{"compound": "As1 Cl1 Se1", "system": "neutral antisite As on the Se sublattice in a sheet, 36-atom cell", "method": "hybrid DFT (HSE06)", "calculated max. energy gap near EF [eV]": 1.769, "largest local spin magnetic moment μ_spin [μB]": 0.100}